BaBi6O4(AsO4)4 (P-1)
functional: r²SCAN
44 component of the elastic stiffness tensor in Voigt notation: 39.0 GPa
55 component of the elastic stiffness tensor in Voigt notation: 36.3 GPa
66 component of the elastic stiffness tensor in Voigt notation: 23.2 GPa
14 component of the elastic stiffness tensor in Voigt notation: 4.0 GPa
15 component of the elastic stiffness tensor in Voigt notation: -21.3 GPa
16 component of the elastic stiffness tensor in Voigt notation: -0.4 GPa

BaZnGa2Si (Imm2)
functional: r²SCAN
44 component of the elastic stiffness tensor in Voigt notation: 51.2 GPa
55 component of the elastic stiffness tensor in Voigt notation: 55.1 GPa
66 component of the elastic stiffness tensor in Voigt notation: 43.8 GPa

LaRhCuAl5 (Imm2)
functional: r²SCAN
11 component of the elastic stiffness tensor in Voigt notation: 172 GPa
12 component of the elastic stiffness tensor in Voigt notation: 70.1 GPa
13 component of the elastic stiffness tensor in Voigt notation: 47.7 GPa
22 component of the elastic stiffness tensor in Voigt notation: 182 GPa
23 component of the elastic stiffness tensor in Voigt notation: 74.7 GPa
33 component of the elastic stiffness tensor in Voigt notation: 161 GPa

ScNiRh2B (P4/mmm)
functional: r²SCAN
11 component of the elastic stiffness tensor in Voigt notation: 397 GPa
12 component of the elastic stiffness tensor in Voigt notation: 126 GPa
13 component of the elastic stiffness tensor in Voigt notation: 107 GPa
33 component of the elastic stiffness tensor in Voigt notation: 360 GPa
44 component of the elastic stiffness tensor in Voigt notation: 65.6 GPa
66 component of the elastic stiffness tensor in Voigt notation: 87.0 GPa

Ag2In2GeSe6 (Cc)
functional: r2SCAN+rVV10
11 component of the elastic stiffness tensor in Voigt notation: 60.2 GPa
12 component of the elastic stiffness tensor in Voigt notation: 28.3 GPa
13 component of the elastic stiffness tensor in Voigt notation: 18.1 GPa
22 component of the elastic stiffness tensor in Voigt notation: 50.6 GPa
23 component of the elastic stiffness tensor in Voigt notation: 25.4 GPa
33 component of the elastic stiffness tensor in Voigt notation: 60.3 GPa

Ba2Cu2HfS5 (C2/m)
functional: r²SCAN
11 component of the elastic stiffness tensor in Voigt notation: 91.2 GPa
12 component of the elastic stiffness tensor in Voigt notation: 40.9 GPa
13 component of the elastic stiffness tensor in Voigt notation: 46.9 GPa
22 component of the elastic stiffness tensor in Voigt notation: 131 GPa
23 component of the elastic stiffness tensor in Voigt notation: 25.2 GPa
33 component of the elastic stiffness tensor in Voigt notation: 93.8 GPa

C8H10ClN3O (P-1)
functional: r2SCAN+rVV10
45 component of the elastic stiffness tensor in Voigt notation: -3.6 GPa
46 component of the elastic stiffness tensor in Voigt notation: 1.7 GPa
56 component of the elastic stiffness tensor in Voigt notation: 0.0 GPa

PbC4NH5S2 (P-1)
functional: r²SCAN
24 component of the elastic stiffness tensor in Voigt notation: -1.3 GPa
25 component of the elastic stiffness tensor in Voigt notation: -1.2 GPa
26 component of the elastic stiffness tensor in Voigt notation: 0.8 GPa
34 component of the elastic stiffness tensor in Voigt notation: 14.6 GPa
35 component of the elastic stiffness tensor in Voigt notation: 9.6 GPa
36 component of the elastic stiffness tensor in Voigt notation: 7.7 GPa

Y2CuZn2 (C2/m)
functional: r²SCAN
44 component of the elastic stiffness tensor in Voigt notation: 39.4 GPa
55 component of the elastic stiffness tensor in Voigt notation: 24.8 GPa
66 component of the elastic stiffness tensor in Voigt notation: 22.9 GPa
15 component of the elastic stiffness tensor in Voigt notation: 6.9 GPa
25 component of the elastic stiffness tensor in Voigt notation: 5.1 GPa
35 component of the elastic stiffness tensor in Voigt notation: -7.4 GPa

In3SbO7 (Cmcm)
functional: r²SCAN
44 component of the elastic stiffness tensor in Voigt notation: 60.9 GPa
55 component of the elastic stiffness tensor in Voigt notation: 111 GPa
66 component of the elastic stiffness tensor in Voigt notation: 48.0 GPa

Ba2CdBi2 (Cmc2_1)
functional: r2SCAN+rVV10
44 component of the elastic stiffness tensor in Voigt notation: 12.0 GPa
55 component of the elastic stiffness tensor in Voigt notation: 22.1 GPa
66 component of the elastic stiffness tensor in Voigt notation: 27.1 GPa

Ni2CrSe6 (C2/m)
functional: r2SCAN+rVV10
11 component of the elastic stiffness tensor in Voigt notation: 46.6 GPa
12 component of the elastic stiffness tensor in Voigt notation: 31.2 GPa
13 component of the elastic stiffness tensor in Voigt notation: 29.6 GPa
22 component of the elastic stiffness tensor in Voigt notation: 113 GPa
23 component of the elastic stiffness tensor in Voigt notation: 43.6 GPa
33 component of the elastic stiffness tensor in Voigt notation: 97.7 GPa

hexagonal InGaO3 (P6_3/mmc)
functional: r²SCAN
11 component of the elastic stiffness tensor in Voigt notation: 298 GPa
12 component of the elastic stiffness tensor in Voigt notation: 162 GPa
13 component of the elastic stiffness tensor in Voigt notation: 141 GPa
33 component of the elastic stiffness tensor in Voigt notation: 297 GPa
44 component of the elastic stiffness tensor in Voigt notation: 102 GPa

ordered W0.5Mo0.5S2 (Cmm2)
functional: r2SCAN+rVV10
remark: elastically unstable
11 component of the elastic stiffness tensor in Voigt notation: 240 GPa
12 component of the elastic stiffness tensor in Voigt notation: 16.3 GPa
13 component of the elastic stiffness tensor in Voigt notation: 59.4 GPa
22 component of the elastic stiffness tensor in Voigt notation: 42.5 GPa
23 component of the elastic stiffness tensor in Voigt notation: 6.2 GPa
33 component of the elastic stiffness tensor in Voigt notation: 239 GPa

Ga2(SeO3)3 (P6_3/m)
functional: r²SCAN
11 component of the elastic stiffness tensor in Voigt notation: 69.7 GPa
12 component of the elastic stiffness tensor in Voigt notation: 41.9 GPa
13 component of the elastic stiffness tensor in Voigt notation: 24.2 GPa
33 component of the elastic stiffness tensor in Voigt notation: 145 GPa
44 component of the elastic stiffness tensor in Voigt notation: 26.1 GPa

Mg2VIr3 (Cmmm)
functional: r²SCAN
44 component of the elastic stiffness tensor in Voigt notation: 124 GPa
55 component of the elastic stiffness tensor in Voigt notation: 125 GPa
66 component of the elastic stiffness tensor in Voigt notation: 79.6 GPa

CaFeP4O12 (C2/c)
functional: r2SCAN+U
11 component of the elastic stiffness tensor in Voigt notation: 82.4 GPa
12 component of the elastic stiffness tensor in Voigt notation: 29.7 GPa
13 component of the elastic stiffness tensor in Voigt notation: 28.5 GPa
22 component of the elastic stiffness tensor in Voigt notation: 120 GPa
23 component of the elastic stiffness tensor in Voigt notation: 53.8 GPa
33 component of the elastic stiffness tensor in Voigt notation: 72.1 GPa

LaTa3O9 (C2/m)
functional: r²SCAN
11 component of the elastic stiffness tensor in Voigt notation: 353 GPa
12 component of the elastic stiffness tensor in Voigt notation: 177 GPa
13 component of the elastic stiffness tensor in Voigt notation: 120 GPa
22 component of the elastic stiffness tensor in Voigt notation: 330 GPa
23 component of the elastic stiffness tensor in Voigt notation: 145 GPa
33 component of the elastic stiffness tensor in Voigt notation: 425 GPa

Ca2Pd3As2 (C2/m)
functional: r²SCAN
11 component of the elastic stiffness tensor in Voigt notation: 125 GPa
12 component of the elastic stiffness tensor in Voigt notation: 65.9 GPa
13 component of the elastic stiffness tensor in Voigt notation: 42.0 GPa
22 component of the elastic stiffness tensor in Voigt notation: 126 GPa
23 component of the elastic stiffness tensor in Voigt notation: 55.6 GPa
33 component of the elastic stiffness tensor in Voigt notation: 163 GPa

Cd4OS3 (Pmn2_1)
functional: r²SCAN
11 component of the elastic stiffness tensor in Voigt notation: 92.7 GPa
12 component of the elastic stiffness tensor in Voigt notation: 60.6 GPa
13 component of the elastic stiffness tensor in Voigt notation: 54.3 GPa
22 component of the elastic stiffness tensor in Voigt notation: 93.3 GPa
23 component of the elastic stiffness tensor in Voigt notation: 54.5 GPa
33 component of the elastic stiffness tensor in Voigt notation: 100 GPa

Sr2MoO5 (P1)
functional: r²SCAN
44 component of the elastic stiffness tensor in Voigt notation: 32.1 GPa
55 component of the elastic stiffness tensor in Voigt notation: 27.3 GPa
66 component of the elastic stiffness tensor in Voigt notation: 51.5 GPa
14 component of the elastic stiffness tensor in Voigt notation: 0.0 GPa
15 component of the elastic stiffness tensor in Voigt notation: 0.7 GPa
16 component of the elastic stiffness tensor in Voigt notation: 1.1 GPa

rhodonite (MnSiO3) (P-1)
functional: r2SCAN+U
11 component of the elastic stiffness tensor in Voigt notation: 171 GPa
12 component of the elastic stiffness tensor in Voigt notation: 80.1 GPa
13 component of the elastic stiffness tensor in Voigt notation: 58.1 GPa
22 component of the elastic stiffness tensor in Voigt notation: 159 GPa
23 component of the elastic stiffness tensor in Voigt notation: 69.4 GPa
33 component of the elastic stiffness tensor in Voigt notation: 189 GPa

Li8Nb2O9 (P-1)
functional: r²SCAN
45 component of the elastic stiffness tensor in Voigt notation: -2.3 GPa
46 component of the elastic stiffness tensor in Voigt notation: 0.3 GPa
56 component of the elastic stiffness tensor in Voigt notation: 1.5 GPa

Ti3NiSi3 (C2/m)
functional: r²SCAN
11 component of the elastic stiffness tensor in Voigt notation: 268 GPa
12 component of the elastic stiffness tensor in Voigt notation: 137 GPa
13 component of the elastic stiffness tensor in Voigt notation: 112 GPa
22 component of the elastic stiffness tensor in Voigt notation: 228 GPa
23 component of the elastic stiffness tensor in Voigt notation: 115 GPa
33 component of the elastic stiffness tensor in Voigt notation: 267 GPa

K2CuTaS4 (Fddd)
functional: r2SCAN+rVV10
11 component of the elastic stiffness tensor in Voigt notation: 90.9 GPa
12 component of the elastic stiffness tensor in Voigt notation: 14.3 GPa
13 component of the elastic stiffness tensor in Voigt notation: 14.0 GPa
22 component of the elastic stiffness tensor in Voigt notation: 35.4 GPa
23 component of the elastic stiffness tensor in Voigt notation: 10.8 GPa
33 component of the elastic stiffness tensor in Voigt notation: 38.3 GPa

Ac2SiBr2 (P-3m1)
functional: r2SCAN+rVV10
11 component of the elastic stiffness tensor in Voigt notation: 67.8 GPa
12 component of the elastic stiffness tensor in Voigt notation: 23.5 GPa
13 component of the elastic stiffness tensor in Voigt notation: 18.5 GPa
33 component of the elastic stiffness tensor in Voigt notation: 21.9 GPa
44 component of the elastic stiffness tensor in Voigt notation: 16.1 GPa
14 component of the elastic stiffness tensor in Voigt notation: -1.5 GPa

Sc3AsS (Pnma)
functional: r²SCAN
11 component of the elastic stiffness tensor in Voigt notation: 133 GPa
12 component of the elastic stiffness tensor in Voigt notation: 61.6 GPa
13 component of the elastic stiffness tensor in Voigt notation: 50.3 GPa
22 component of the elastic stiffness tensor in Voigt notation: 170 GPa
23 component of the elastic stiffness tensor in Voigt notation: 58.0 GPa
33 component of the elastic stiffness tensor in Voigt notation: 159 GPa

Ge2V2O7 (C2/c)
functional: r2SCAN+U
44 component of the elastic stiffness tensor in Voigt notation: 65.4 GPa
55 component of the elastic stiffness tensor in Voigt notation: 49.3 GPa
66 component of the elastic stiffness tensor in Voigt notation: 51.4 GPa
15 component of the elastic stiffness tensor in Voigt notation: 15.4 GPa
25 component of the elastic stiffness tensor in Voigt notation: 13.7 GPa
35 component of the elastic stiffness tensor in Voigt notation: 25.0 GPa

V7S8 (P-1)
functional: r²SCAN
24 component of the elastic stiffness tensor in Voigt notation: 5.3 GPa
25 component of the elastic stiffness tensor in Voigt notation: 4.4 GPa
26 component of the elastic stiffness tensor in Voigt notation: -0.1 GPa
34 component of the elastic stiffness tensor in Voigt notation: -0.2 GPa
35 component of the elastic stiffness tensor in Voigt notation: 0.9 GPa
36 component of the elastic stiffness tensor in Voigt notation: -1.2 GPa

NiAs-type CrSb (P6_3/mmc)
functional: r²SCAN
11 component of the elastic stiffness tensor in Voigt notation: 136 GPa
12 component of the elastic stiffness tensor in Voigt notation: 57.8 GPa
13 component of the elastic stiffness tensor in Voigt notation: 48.8 GPa
33 component of the elastic stiffness tensor in Voigt notation: 112 GPa
44 component of the elastic stiffness tensor in Voigt notation: 70.8 GPa

La3Y2Pd2 (C2/m)
functional: r²SCAN
46 component of the elastic stiffness tensor in Voigt notation: 0.3 GPa

ScHf2Mn9 (P1)
functional: r²SCAN
44 component of the elastic stiffness tensor in Voigt notation: 51.9 GPa
55 component of the elastic stiffness tensor in Voigt notation: 63.6 GPa
66 component of the elastic stiffness tensor in Voigt notation: 70.3 GPa
14 component of the elastic stiffness tensor in Voigt notation: 2.4 GPa
15 component of the elastic stiffness tensor in Voigt notation: -2.5 GPa
16 component of the elastic stiffness tensor in Voigt notation: -0.6 GPa